First-principles data

r²SCAN+rVV10 with HSE06 band edges run on antimonselite (Sb₂Se₃), point defect Si(Se), on the 4c site with 3 Sb neighbours at a mean 2.87 Å, with the pure elements as reservoirs (remark: not checked against measurements) finished: formation energy with Fermi level in mid gap = 1.97 eV, most stable charge with Fermi level in mid gap = 0.00 e
DFT-HSE06 run on 2H-MoSe2 (P63/mmc), interstitial Pd, with the pure elements as reservoirs (remark: a lower state may be missing; a hybrid suits this metal reservoir poorly; not checked against measurements) finished: formation energy with Fermi level in mid gap = 1.08 eV, most stable charge with Fermi level in mid gap = 0.00 e, formation energy with Fermi level at valence band top (charge 0) = 1.08 eV
rev-vdW-DF2 with HSE06 band edges run on ordered Ga₀.₇₅Al₀.₂₅P (P-43m), point defect In(Al), an ordered alloy, with the pure elements as reservoirs (remark: not checked against measurements) finished: formation energy with Fermi level in mid gap = 1.15 eV, most stable charge with Fermi level in mid gap = 0.00 e
rev-vdW-DF2 with HSE06 band edges run on ordered Mg₀.₁₂₅Zn₀.₈₇₅Se (F-43m), point defect Sr(Zn), an ordered alloy, on the 4b site with 4 Se neighbours at a mean 2.47 Å, with the pure elements as reservoirs (remark: not converged with the cell's size; not checked against measurements) finished: formation energy with Fermi level in mid gap = -1.17 eV, most stable charge with Fermi level in mid gap = 0.00 e
r²SCAN with HSE06 band edges run on Al8SbAs7 (F-43m), I on As's site, an ordered alloy, on the 4b site with 4 Al neighbours at a mean 2.48 Å, with the pure elements as reservoirs (remark: not converged with the cell's size; not checked against measurements) finished: formation energy with Fermi level in mid gap = 1.96 eV, most stable charge with Fermi level in mid gap = 2 e
rev-vdW-DF2 with HSE06 band edges run on ordered Mg₀.₅Zn₀.₅O (Pmc2₁), point defect Bi(Mg), an ordered alloy, with the pure elements as reservoirs (remark: not checked against measurements) finished: formation energy with Fermi level in mid gap = 3.93 eV, most stable charge with Fermi level in mid gap = 1 e
r²SCAN with HSE06 band edges run on GaP, point defect Rh(Ga), in the growth that favours it most, with chemical potentials relative to the elements of -1.01 eV for Rh and -0.45 eV for Ga (remark: not checked against measurements) finished: formation energy with Fermi level in mid gap = 2.13 eV
DFT-HSE06 run on rhombohedral BaTiO₃, point defect In(Ti), with the pure elements as reservoirs (remark: a hybrid suits this metal reservoir poorly; not checked against measurements) finished: formation energy with Fermi level in mid gap = 5.62 eV, most stable charge with Fermi level in mid gap = -1 e, formation energy with Fermi level at valence band top (charge +1) = 6.42 eV, formation energy with Fermi level at valence band top (charge -1) = 7.69 eV
DFT-HSE06 run on ordered In₀.₅Al₀.₅P (P-4m2), point defect Arᵢ, with the pure elements as reservoirs (remark: a lower state may be missing; not checked against measurements) finished: formation energy with Fermi level in mid gap = 4.77 eV, most stable charge with Fermi level in mid gap = 0.00 e, formation energy with Fermi level at valence band top (charge +2) = 3.68 eV, formation energy with Fermi level at valence band top (charge 0) = 4.77 eV
rev-vdW-DF2 with HSE06 band edges run on rhombohedral LaAlO3 (R-3c), N on O's site, with the pure elements as reservoirs (remark: not checked against measurements) finished: formation energy with Fermi level in mid gap = 4.77 eV, most stable charge with Fermi level in mid gap = -1 e
rev-vdW-DF2 with HSE06 band edges run on Mg3CdTe4 (P-43m), La on Cd's site, an ordered alloy, with the pure elements as reservoirs (remark: not checked against measurements) finished: formation energy with Fermi level in mid gap = -1.33 eV, most stable charge with Fermi level in mid gap = 1 e
DFT-HSE06 run on rutile GeO₂, point defect K(Ge), with the pure elements as reservoirs (remark: not checked against measurements) finished: formation energy with Fermi level in mid gap = 10.11 eV, most stable charge with Fermi level in mid gap = -3 e, formation energy with Fermi level at valence band top (charge +2) = 9.78 eV, formation energy with Fermi level at valence band top (charge -1) = 12.48 eV, formation energy with Fermi level at valence band top (charge -2) = 14.01 eV, formation energy with Fermi level at valence band top (charge -3) = 15.78 eV
r²SCAN with HSE06 band edges run on ordered In₀.₂₅Al₀.₇₅P (P-43m), point defect Sb(P), an ordered alloy, with the pure elements as reservoirs (remark: not checked against measurements) finished: formation energy with Fermi level in mid gap = 1.26 eV, most stable charge with Fermi level in mid gap = 0.00 e
rev-vdW-DF2 with HSE06 band edges run on ordered GeSe₀.₇₅S₀.₂₅ (P-1), point defect P(Ge), an ordered alloy, on the 2i site with 1 S + 2 Se neighbours at a mean 2.53 Å, with the pure elements as reservoirs (remark: not checked against measurements) finished: formation energy with Fermi level in mid gap = 1.16 eV, most stable charge with Fermi level in mid gap = 1 e
rev-vdW-DF2 with HSE06 band edges run on 1T-HfS₂, point defect Agᵢ, with the pure elements as reservoirs (remark: a lower state may be missing; not checked against measurements) finished: formation energy with Fermi level in mid gap = 0.09 eV, most stable charge with Fermi level in mid gap = 1 e
r²SCAN with HSE06 band edges run on cubic Sc₂O₃ (Ia-3), point defect Coᵢ, with the pure elements as reservoirs (remark: a lower state may be missing; not checked against measurements) finished: formation energy with Fermi level in mid gap = 2.26 eV, most stable charge with Fermi level in mid gap = 1 e
DFT-HSE06 run on ordered Ga₀.₂₅Al₀.₇₅P (P-43m), point defect Ca(Ga), an ordered alloy, with the pure elements as reservoirs (remark: not checked against measurements) finished: formation energy with Fermi level in mid gap = 0.71 eV, most stable charge with Fermi level in mid gap = -1 e, formation energy with Fermi level at valence band top (charge -1) = 1.86 eV
DFT-HSE06 run on zinc-blende ZnS, point defect Er(Zn), with the pure elements as reservoirs (remark: the guest's 4f shell is frozen; not checked against measurements) finished: formation energy with Fermi level in mid gap = -1.64 eV, most stable charge with Fermi level in mid gap = 1 e, formation energy with Fermi level at valence band top (charge +1) = -3.33 eV
r²SCAN with HSE06 band edges run on ordered In₀.₂₅Al₀.₇₅As (P-43m), point defect Li(In), an ordered alloy, with the pure elements as reservoirs (remark: not checked against measurements) finished: formation energy with Fermi level in mid gap = 0.69 eV, most stable charge with Fermi level in mid gap = -2 e
r²SCAN with HSE06 band edges run on Aurivillius-phase SrBi₂Ta₂O₉ (Cmc2₁), point defect In(Ta), with the pure elements as reservoirs (remark: not checked against measurements) finished: formation energy with Fermi level in mid gap = 6.79 eV, most stable charge with Fermi level in mid gap = -2 e
r²SCAN with HSE06 band edges run on rhombohedral YOF, point defect Kᵢ, with the pure elements as reservoirs (remark: a lower state may be missing; not converged with the cell's size; not checked against measurements) finished: formation energy with Fermi level in mid gap = 2.28 eV, most stable charge with Fermi level in mid gap = 1 e
r²SCAN+rVV10 with HSE06 band edges run on galena (PbS), point defect Sc(Pb), with the pure elements as reservoirs (remark: not checked against measurements) finished: formation energy with Fermi level in mid gap = -3.50 eV, most stable charge with Fermi level in mid gap = 1 e
r²SCAN with HSE06 band edges run on ferroelectric LiNbO₃, point defect Fe(Nb), with the pure elements as reservoirs (remark: not checked against measurements) finished: formation energy with Fermi level in mid gap = 6.61 eV, most stable charge with Fermi level in mid gap = -2 e
DFT-HSE06 run on HfZrO4 (P-1), Rh on Zr's site, an ordered alloy, with the pure elements as reservoirs (remark: a hybrid suits this metal reservoir poorly; not checked against measurements) finished: formation energy with Fermi level in mid gap = 9.00 eV, most stable charge with Fermi level in mid gap = -1 e, formation energy with Fermi level at valence band top (charge +1) = 9.00 eV, formation energy with Fermi level at valence band top (charge 0) = 9.93 eV, formation energy with Fermi level at valence band top (charge -1) = 11.72 eV, formation energy with Fermi level at valence band top (charge -2) = 15.82 eV
r²SCAN+rVV10 with HSE06 band edges run on GaAlSb2 (P-4m2), B on Al's site, an ordered alloy, with the pure elements as reservoirs (remark: not checked against measurements) finished: formation energy with Fermi level in mid gap = 1.89 eV, most stable charge with Fermi level in mid gap = 0.00 e
DFT-HSE06 run on inverse spinel Zn₂SnO₄ (P4₁22), point defect Mg(Sn), with the pure elements as reservoirs (remark: not checked against measurements) finished: formation energy with Fermi level in mid gap = 1.34 eV, most stable charge with Fermi level in mid gap = -2 e, formation energy with Fermi level at valence band top (charge +2) = 0.23 eV, formation energy with Fermi level at valence band top (charge +1) = 0.38 eV, formation energy with Fermi level at valence band top (charge 0) = 1.46 eV, formation energy with Fermi level at valence band top (charge -2) = 4.65 eV
DFT-HSE06 run on cubic Dy₂O₃, point defect Feᵢ, with the pure elements as reservoirs (remark: a lower state may be missing; a hybrid suits this metal reservoir poorly; the guest's 4f shell is frozen; not checked against measurements) finished: formation energy with Fermi level in mid gap = 1.83 eV, most stable charge with Fermi level in mid gap = 2 e, formation energy with Fermi level at valence band top (charge +3) = -5.35 eV, formation energy with Fermi level at valence band top (charge +2) = -3.63 eV, formation energy with Fermi level at valence band top (charge +1) = -0.59 eV, formation energy with Fermi level at valence band top (charge 0) = 4.29 eV
DFT-HSE06 run on MgAl₂O₄ spinel (Fd-3m), point defect Sn(Mg), with the pure elements as reservoirs (remark: not checked against measurements) finished: formation energy with Fermi level in mid gap = 5.27 eV, most stable charge with Fermi level in mid gap = 2 e, formation energy with Fermi level at valence band top (charge +2) = -1.91 eV, formation energy with Fermi level at valence band top (charge +1) = 2.19 eV, formation energy with Fermi level at valence band top (charge 0) = 6.73 eV
rev-vdW-DF2 with HSE06 band edges run on luzonite Ga₀.₇₅Al₀.₂₅As (P-43m), point defect Auᵢ, an ordered alloy, with the pure elements as reservoirs (remark: a lower state may be missing; not checked against measurements) finished: formation energy with Fermi level in mid gap = 2.51 eV, most stable charge with Fermi level in mid gap = 1 e
r²SCAN with HSE06 band edges run on YAl₃N₄ (Cm), vanadium-for-Al substitution, an ordered alloy, on the 2a site with 4 N neighbours at a mean 1.95 Å, with the pure elements as reservoirs (remark: not checked against measurements) finished: formation energy with Fermi level in mid gap = 0.95 eV, most stable charge with Fermi level in mid gap = 1 e
rev-vdW-DF2 with HSE06 band edges run on rock-salt PbSe (Fm-3m), point defect Cu(Pb), with the pure elements as reservoirs (remark: not checked against measurements) finished: formation energy with Fermi level in mid gap = 1.35 eV, most stable charge with Fermi level in mid gap = -1 e
DFT-HSE06 run on ordered ZnSe₀.₂₅S₀.₇₅ (P-43m), point defect As(S), an ordered alloy, with the pure elements as reservoirs (remark: not checked against measurements) finished: formation energy with Fermi level in mid gap = 2.33 eV, most stable charge with Fermi level in mid gap = -1 e, formation energy with Fermi level at valence band top (charge +2) = 2.31 eV, formation energy with Fermi level at valence band top (charge +1) = 2.37 eV, formation energy with Fermi level at valence band top (charge 0) = 2.82 eV, formation energy with Fermi level at valence band top (charge -1) = 3.85 eV